- 4H-silicon carbide, titanium–beryllium defect pair (Ti_Si–Be_Si), at the h site of Si and the k site of Si, spin moment 1 μB in charge state -1 and 0 μB in charge state -2: DD-r2SCAN (remark: such values missed their lab check) vertical photoluminescence energy for electron capture at charge -1 1.50 eV, vertical absorption energy for exciting an electron from the defect at charge -2 to the conduction band 2.71 eV, vertical emission energy for radiative hole capture at charge state -2 0.79 eV, vertical photoionization energy for hole emission from charge state -1 2.00 eV
- monoclinic hafnium oxide (P2_1/c, monoclinic), hydrogen–silicon defect pair (H_i–Si_Hf), total magnetic moment 1 μB for q = 0 and 0 μB for q = -1: DD-r2SCAN (remark: one charge is never the lowest (negative U); the host also self-traps holes; such values missed their lab check) vertical emission energy for radiative hole capture at charge state -1 0.53 eV, vertical photoionization energy for hole emission from charge state 0 5.76 eV